Simulation summary

BEEF-vdW predicts that a germanium substitutional on silicon (GeSi) (site 1 of 2) in ordered Mg₀.₅Zn₁.₅RhSi [P3m1] (1-in-8 replacement) has a substitution energy of 0.37 eV.